{"formula": "Zn3GeP2S2", "sg": "Pmc2_1, no. 26", "xc": "a calculation of effective masses (r2SCAN on HSE06's structure, without spin-orbit coupling)", "average effective mass of holes [m0]": 0.53, "electron density-of-states effective mass [m0]": 0.39, "electron effective mass in the lightest direction [m0]": 0.13, "electron effective mass in the heaviest direction [m0]": 0.89, "vertical energy gap from the conduction band edge to the next band up [eV]": 0.32, "hole density-of-states effective mass [m0]": 0.95}